DFT results

DFT-r2SCAN predicts that hexagonal CaCu4Al6 [P-6m2, #187] has a bulk modulus of 100 GPa.
DFT-r2SCAN gives monoclinic SrPdAu [C2/m, #12] a permittivity at 633 nm (ε1) of 2.2 and a permittivity at 633 nm (ε2) of 14.
DFT-r2SCAN gives tetragonal NaGdRe4O16·4H2O [P-4n2, #118] an electrons per atom (filled shells, Gd 5d) of 1.1, a band centre from the valence band top (filled shells, Gd 5d) of -2.92 eV, an electrons per atom (filled shells, Gd 4f) of 7.0, a band centre from the valence band top (filled shells, Gd 4f) of -1.86 eV, an electrons per atom (filled shells, Re 5d) of 3.9 and a band centre from the valence band top (filled shells, Re 5d) of -3.96 eV.
DFT-r2SCAN gives CaNiGe3 [Cmmm] a states at the Fermi level of 0.32 per eV per atom.